ωB97X-D3(BJ) predicts that gaseous WOCl4(C2H4)⁺ (doublet, rearranged, cation of: tetrachloro(ethylene)oxotungsten) has a zero-point vibrational energy (ZPVE) of 1.684 eV.
ωB97X-D3(BJ) predicts that gaseous AsH2(OMe)⁻ (doublet, anion of: methoxyarsine) (remark: the ion is at best metastable) has a zero-point vibrational energy (ZPVE) of 1.460 eV, a lowest harmonic vibrational wavenumber of 148 cm^-1 and a highest vibrational frequency in the harmonic approximation of 2895 cm^-1.
ωB97X-D3(BJ) gives gaseous SnCl3(NHMe)⁻ (doublet, anion of: trichloro(methylamido)tin) a zero-point vibrational energy (ZPVE) of 1.547 eV.
ωB97X-D3(BJ) predicts that gaseous W(CO)5(NCMe)⁺ (doublet, cation of: (acetonitrile)pentacarbonyltungsten) has a zero-point vibrational energy (ZPVE) of 2.398 eV.
ωB97X-D3(BJ) predicts that gaseous SnH3Cl (name: chlorotrihydridotin) has a zero-point vibrational energy (ZPVE) of 0.596 eV, a lowest harmonic vibrational wavenumber of 385 cm^-1 and a highest vibrational frequency in the harmonic approximation of 2020 cm^-1.
ωB97X-D3(BJ) predicts that gaseous FeH(CO)4 (name: tetracarbonylhydridoiron) has a zero-point vibrational energy (ZPVE) of 1.116 eV.
ωB97X-D3(BJ) gives gaseous GaF2Cl⁻ (doublet, anion of: chlorodifluorogallium) a zero-point vibrational energy (ZPVE) of 0.121 eV.
ωB97X-D3(BJ) predicts that gaseous HfCl3(NiPr2)⁺ (doublet, cation of: trichloro(diisopropylamido)hafnium) has a zero-point vibrational energy (ZPVE) of 5.415 eV.
ωB97X-D3(BJ) predicts that gaseous Ge(tBu)Cl3⁻ (doublet, anion of: (tert-butyl)trichlorogermane) has a zero-point vibrational energy (ZPVE) of 3.403 eV.
ωB97X-D3(BJ) predicts that gaseous BMe2(O2CH) (name: (formato)dimethylborane) has a zero-point vibrational energy (ZPVE) of 2.806 eV.
ωB97X-D3(BJ) predicts that gaseous HfCl(NH2)2 (name: diamidochlorohafnium) has a zero-point vibrational energy (ZPVE) of 1.347 eV, a lowest harmonic vibrational wavenumber of 56 cm^-1 and a highest vibrational frequency in the harmonic approximation of 3649 cm^-1.
ωB97X-D3(BJ) predicts that gaseous GaMe3 (name: trimethylgallium (TMGa)) has a zero-point vibrational energy (ZPVE) of 2.907 eV.
ωB97X-D3(BJ) gives gaseous CS (name: carbon monosulfide) a zero-point vibrational energy (ZPVE) of 0.085 eV and a vibrational frequency (harmonic) of 1368 cm^-1.
ωB97X-D3(BJ) predicts that gaseous ZnEt(vinyl)⁻ (doublet, anion of: ethyl(vinyl)zinc) (remark: the ion is at best metastable) has a zero-point vibrational energy (ZPVE) of 2.821 eV.
ωB97X-D3(BJ) predicts that gaseous SiH(OEt) (name: ethoxohydridosilicon) has a zero-point vibrational energy (ZPVE) of 2.133 eV.
ωB97X-D3(BJ) predicts that gaseous Co(O2CH)2⁺ (triplet, cation of: bis(formato)cobalt) has a zero-point vibrational energy (ZPVE) of 1.347 eV.
ωB97X-D3(BJ) predicts that gaseous SnH2(NH2) (name: amidodihydridotin) has a zero-point vibrational energy (ZPVE) of 1.025 eV, a lowest harmonic vibrational wavenumber of 235 cm^-1 and a highest vibrational frequency in the harmonic approximation of 3657 cm^-1.
ωB97X-D3(BJ) predicts that gaseous MoF⁻ (quintet, anion of: molybdenum monofluoride) (remark: a ground state's spin is unsure) has a zero-point vibrational energy (ZPVE) of 0.033 eV and a vibrational frequency (harmonic) of 539 cm^-1.
ωB97X-D3(BJ) gives gaseous CH2=CF⁻ (singlet, anion of: 1-fluorovinyl radical) a zero-point vibrational energy (ZPVE) of 0.801 eV, a lowest harmonic vibrational wavenumber of 500 cm^-1 and a highest vibrational frequency in the harmonic approximation of 3174 cm^-1.
ωB97X-D3(BJ) gives gaseous Fe(CO)2⁻ (doublet, anion of: dicarbonyliron) (remark: a ground state's spin is unsure) a zero-point vibrational energy (ZPVE) of 0.399 eV, a lowest harmonic vibrational wavenumber of 71 cm^-1 and a highest vibrational frequency in the harmonic approximation of 1930 cm^-1.
ωB97X-D3(BJ) gives gaseous CaCl⁺ (singlet, cation of: calcium monochloride) a zero-point vibrational energy (ZPVE) of 0.029 eV and a vibrational frequency (harmonic) of 467 cm^-1.
ωB97X-D3(BJ) predicts that gaseous ReO2(OMe) (name: methoxodioxorhenium) has a zero-point vibrational energy (ZPVE) of 1.317 eV, a lowest harmonic vibrational wavenumber of 74 cm^-1 and a highest vibrational frequency in the harmonic approximation of 3166 cm^-1.
ωB97X-D3(BJ) predicts that gaseous GaFI⁺ (singlet, cation of: fluoroiodogallium) has a zero-point vibrational energy (ZPVE) of 0.085 eV.
ωB97X-D3(BJ) gives gaseous Ti(vinyl)4 (name: tetravinyltitanium) a zero-point vibrational energy (ZPVE) of 4.491 eV.